First-principles data

Zn24Ga23AsO24N24 (Cm) by DFT (r2SCAN) => formation energy -1.05 eV atom⁻¹
Ca2Ga2Se2S3 (P-3m1) by r²SCAN+rVV10 => formation energy -1.49 eV atom⁻¹
CuIn<sub>3</sub>As<sub>2</sub>Se<sub>2</sub> (P-4m2, no. 115) by DFT (r2SCAN) => formation energy -0.47 eV atom⁻¹
Ni<sub>8</sub>As<sub>2</sub>P (C2/m, no. 12) by DFT (r2SCAN) => formation energy -0.26 eV atom⁻¹
La2OBr2 (P-3m1) by r²SCAN+rVV10 => formation energy -2.47 eV atom⁻¹
ZrMo<sub>2</sub>O<sub>8</sub> (zirconium molybdenum oxide) (C2/m, no. 12) by rev-vdW-DF2 => formation energy -2.47 eV atom⁻¹
intermetallic CrPt<sub>2</sub> (P4/mmm, no. 123) by DFT (r2SCAN) => formation energy -0.40 eV atom⁻¹
LuSc15In16S48 (P1) by HSE06+D3 => formation energy -1.42 eV atom⁻¹
NaAlSe<sub>2</sub> (sodium aluminum selenide) (I-42d, no. 122) by r²SCAN+rVV10 => formation energy -1.22 eV atom⁻¹
ScZrMnNi3 (R3m) by DFT (r2SCAN) => formation energy -0.40 eV atom⁻¹
Nb4Rh2Te13 (C2/m) by r²SCAN+rVV10 => formation energy -0.47 eV atom⁻¹
KP (potassium phosphide) (P2<sub>1</sub>2<sub>1</sub>2<sub>1</sub>, no. 19) by DFT (r2SCAN) => formation energy -0.56 eV atom⁻¹